a-Ga0.32In0.24Sn0.24Zn0.2O1.52 by r2SCAN+rVV10 (remark: a learned potential made the glass; this method failed its lab check; its conductivities tend to be low) -> κAF at 300 K 0.796 W/m-K, thermal diffusivity coefficient at 300 K 0.312 mm²/s